Computed values

## BaIrNiCu (#160), Ag_Ir, substituted fraction x = 1/8
MS-PBEl results
DOS within ~0.4 eV of EF: 0.765 states/eV per atom

## NbNiSn (F-43m), neutral Nb vacancy, 24-atom cell
HISS results
DOS within ~0.4 eV of EF: 0.411 states/eV per atom